DFT results

Formula	Space group	Case	Theory	Remark	Result
tetragonal lead titanate	-	Cu substituting for Pb (CuPb)	DD-RSH-CAM	-	nearest-neighbour Cu–O distance, charge state 0 1.93 Å; magnitude of the Cu displacement from its lattice site for defect charge 0 1.20 Å; nearest-neighbour Cu–O distance, charge state -1 2.19 Å; magnitude of the Cu displacement from its lattice site for defect charge -1 0.63 Å
tetragonal perovskite barium titanate	-	Cu substituting for Ba (CuBa)	DD-RSH-CAM	the perfect host is probably unstable at 0 K	nearest-neighbour Cu–O distance, charge state +1 1.84 Å; magnitude of the Cu displacement from its lattice site for defect charge +1 1.52 Å; nearest-neighbour Cu–O distance, charge state 0 1.95 Å; magnitude of the Cu displacement from its lattice site for defect charge 0 1.38 Å; nearest-neighbour Cu–O distance, charge state -1 2.21 Å; magnitude of the Cu displacement from its lattice site for defect charge -1 0.93 Å
MgAl2O4 spinel	Fd-3m	Cu on Al's site	hybrid DFT (HSE06)	-	nearest-neighbour Cu–O distance, charge state +1 1.86 Å; magnitude of the Cu displacement from its lattice site for defect charge +1 0.00 Å; nearest-neighbour Cu–O distance, charge state 0 1.97 Å; magnitude of the Cu displacement from its lattice site for defect charge 0 0.00 Å; nearest-neighbour Cu–O distance, charge state -1 2.00 Å; magnitude of the Cu displacement from its lattice site for defect charge -1 0.00 Å
HfZrO₄ (HZO)	#4	Cu substituting for Hf (CuHf), an ordered alloy	hybrid DFT (HSE06)	-	nearest-neighbour Cu–O distance, charge state +3 1.79 Å; magnitude of the Cu displacement from its lattice site for defect charge +3 0.94 Å; nearest-neighbour Cu–O distance, charge state +1 1.90 Å; magnitude of the Cu displacement from its lattice site for defect charge +1 0.46 Å; nearest-neighbour Cu–O distance, charge state -1 1.93 Å; magnitude of the Cu displacement from its lattice site for defect charge -1 0.33 Å
cubic Y2O3	Ia-3	interstitial Cu	DD-RSH-CAM	the guest may have taken a host atom's site	nearest-neighbour Cu–O distance, charge state -1 2.01 Å
rocksalt magnesium oxide	-	Cu substituting for Mg (CuMg)	DD-RSH-CAM	-	nearest-neighbour Cu–O distance, charge state -1 2.21 Å; magnitude of the Cu displacement from its lattice site for defect charge -1 0.01 Å
α-gallium oxide	-	Cu substituting for Ga (CuGa)	hybrid DFT (HSE06)	-	nearest-neighbour Cu–O distance, charge state +2 1.93 Å; magnitude of the Cu displacement from its lattice site for defect charge +2 0.22 Å; nearest-neighbour Cu–O distance, charge state +1 1.94 Å; magnitude of the Cu displacement from its lattice site for defect charge +1 0.15 Å; nearest-neighbour Cu–O distance, charge state 0 1.95 Å; magnitude of the Cu displacement from its lattice site for defect charge 0 0.07 Å
cubic strontium titanate	-	Cu substituting for Ti (CuTi)	hybrid DFT (HSE06)	this charge state isn't settled	nearest-neighbour Cu–O distance, charge state -2 1.98 Å; magnitude of the Cu displacement from its lattice site for defect charge -2 0.00 Å; nearest-neighbour Cu–O distance, charge state -3 2.07 Å; magnitude of the Cu displacement from its lattice site for defect charge -3 0.06 Å
rhombohedral YOF	R-3m	Cu on Y's site	hybrid DFT (HSE06)	this charge state isn't settled	nearest-neighbour Cu–O distance, charge state -2 1.95 Å; magnitude of the Cu displacement from its lattice site for defect charge -2 0.86 Å; nearest-neighbour Cu–O distance, charge state -4 1.93 Å; magnitude of the Cu displacement from its lattice site for defect charge -4 0.86 Å
ZrO₂ (zirconia)	#29	Cu substituting for Zr (CuZr)	hybrid DFT (HSE06)	-	nearest-neighbour Cu–O distance, charge state +4 1.78 Å; magnitude of the Cu displacement from its lattice site for defect charge +4 1.09 Å; nearest-neighbour Cu–O distance, charge state +3 1.79 Å; magnitude of the Cu displacement from its lattice site for defect charge +3 1.01 Å; nearest-neighbour Cu–O distance, charge state +1 1.90 Å; magnitude of the Cu displacement from its lattice site for defect charge +1 0.47 Å
alpha-quartz silica	-	Cu interstitial (Cuᵢ)	DFT (r2SCAN)	-	nearest-neighbour Cu–O distance, charge state -1 2.11 Å
alpha-quartz GeO2	P3121	interstitial Cu	DD-RSH-CAM	-	nearest-neighbour Cu–O distance, charge state +3 1.87 Å; nearest-neighbour Cu–O distance, charge state +2 1.89 Å; nearest-neighbour Cu–O distance, charge state +1 1.92 Å; nearest-neighbour Cu–O distance, charge state 0 1.84 Å
corundum (alumina)	-	Cu substituting for Al (CuAl)	DFT (r2SCAN)	-	nearest-neighbour Cu–O distance, charge state -1 1.90 Å; magnitude of the Cu displacement from its lattice site for defect charge -1 0.10 Å; nearest-neighbour Cu–O distance, charge state -2 1.92 Å; magnitude of the Cu displacement from its lattice site for defect charge -2 0.56 Å
tetragonal hafnium oxide	-	Cu substituting for Hf (CuHf)	hybrid DFT (HSE06)	this charge state isn't settled	nearest-neighbour Cu–O distance, charge state -3 2.18 Å; magnitude of the Cu displacement from its lattice site for defect charge -3 0.06 Å
wurtzite BeO	P63mc	interstitial Cu	DFT (r2SCAN)	-	nearest-neighbour Cu–O distance, charge state +3 1.87 Å; nearest-neighbour Cu–O distance, charge state +2 1.87 Å; nearest-neighbour Cu–O distance, charge state +1 1.79 Å; nearest-neighbour Cu–O distance, charge state -1 1.84 Å
ZrSiO4	I41/amd	interstitial Cu	DFT (r2SCAN)	-	nearest-neighbour Cu–O distance, charge state +3 1.90 Å; nearest-neighbour Cu–O distance, charge state +2 1.86 Å; nearest-neighbour Cu–O distance, charge state 0 1.96 Å; nearest-neighbour Cu–O distance, charge state -1 2.09 Å
ferroelectric lithium niobate	#161	Cu substituting for Li (CuLi)	hybrid DFT (HSE06)	-	nearest-neighbour Cu–O distance, charge state +1 2.00 Å; magnitude of the Cu displacement from its lattice site for defect charge +1 0.11 Å; nearest-neighbour Cu–O distance, charge state 0 2.00 Å; magnitude of the Cu displacement from its lattice site for defect charge 0 0.61 Å
Pb2ZrTiO6	R3m	Cu on Pb's site, on the 3a site with 9 O neighbours at a mean 2.77 Å	DFT (r2SCAN)	-	nearest-neighbour Cu–O distance, charge state -3 2.03 Å; magnitude of the Cu displacement from its lattice site for defect charge -3 1.54 Å